First-principles data

Q: What does LDA give for ZnSnN2 (space group P-6m2, #187)?
A: The DOS near E_F (about ±0.4 eV) is 0.138 states/eV per atom.

Task: estimate the PBEsol result for the (100) face of TaNb3S8 (space group Cmmm, #65) (thickness t = 4.2 Å).
Answer: mean NN distance 2.379 Å, separation of the film's two opposite outermost atomic planes 3.439 Å and shortest interatomic distance 2.375 Å

Q: What does rVV10 give for Br at the S position in Al2CS (space group R3m, #160) (substitution level 1/7) (remark: doubtful)?
A: The M_tot per cell is 0.100 Bohr magnetons and the maximum local spin moment is 0.002 Bohr magnetons.

Task: estimate the WC result for a neutral vanadium vacancy defect in VNiSi (space group F-43m, #216) (24-atom supercell, elemental reference states) (remark: doubtful: it includes the strain energy of another functional's geometry).
Answer: E_form 0.7 eV

Task: estimate the PBE result for Sb substituting for Ru in RuO2 (space group I41/amd) (25% Sb).
Answer: DOS near E_F (about ±0.4 eV) 0.579 states/eV per atom

Q: What does revPBE+D3 give for the (010) face of Sr2Ge (space group Pnma, #62) (thickness t = 5.1 Å) (remark: doubtful: it includes the strain energy of another functional's geometry)?
A: The γ_surf is 0.7 J m-2.

Q: What does r2SCAN give for Mn at the Cd position in hexagonal CdS (Mn doping level: 25%)?
A: The M_tot per cell is 5 Bohr magnetons and the maximum local spin moment is 4.224 Bohr magnetons.

Q: What does rev-vdW-DF2 give for the (111) face of diamond (C) (16.4 Å thick hydrogen-passivated film)?
A: The surface energy referenced to the bulk and molecular H2 is -0.549 J m-2.

Q: What does PBEsol give for Hf3SnO8 (space group I-42m, #121) (remark: doubtful: it includes the strain energy of another functional's geometry)?
A: The mixing enthalpy with respect to P42/nmc HfO2 and P42/nmc SnO2 is -7.846 meV per atom.

Q: What does r2SCAN give for Ag2GeS3 (space group Cmc21, #36)?
A: The CBM effective mass is 0.17 m₀.

Q: What does HSE06@PBE give for the (10-10) face of Mg2ZnO3 (space group P-3m1, #164) (thickness t = 5.1 Å)?
A: The calculated direct band gap is 3.707 eV.

Task: estimate the r2SCAN+rVV10 result for the (100) face of VTaO4 (space group I-4m2, #119) (thickness t = 5.8 Å) (remark: doubtful: it includes the strain energy of another functional's geometry).
Answer: γ_surf 1.4 J m-2

Q: What does LDA give for W3Ge2Si4 (space group C2/m, #12)?
A: The shortest interatomic distance is 2.568 Å.

Task: estimate the PBEsol result for the (001) face of HfTiSi (space group Cmcm, #63) (thickness t = 10.7 Å).
Answer: calculated bandgap 0.0 eV

Q: What does PBE give for a neutral Ti vacancy defect in Ba2PbTiO6 (space group P4mm, #99) (40 atoms/cell)?
A: The average nearest-neighbor outward relaxation at the defect site is 0.150 Å and the largest displacement magnitude among host-lattice atoms is 0.237 Å.

Q: What does PET-OMat-S (machine-learned potential) give for In4N3Cl3 (space group Cm, #8)?
A: The G_VRH is 11.50 GPa, the Hill-averaged Young's modulus is 30.80 GPa, the Poisson's ratio (Voigt–Reuss–Hill average) is 0.339, the longitudinal wave speed c_L in a polycrystal is 3.208 km/s, the isotropic aggregate V_S is 1.585 km/s and the Debye temperature derived from elastic moduli is 188.9 K.